Computed values

GGA-PBEsol run on TiTa2Nb3N6 (space group P3m1) finished: elastic tensor component C33 = 816.5 GPa, elastic tensor component C44 = 204.3 GPa, Poisson's ratio (Voigt–Reuss–Hill average) = 0.231, isotropic aggregate VP = 7.820 km/s, transverse wave speed cT in a polycrystalline solid = 4.624 km/s, θD^el = 697.1 K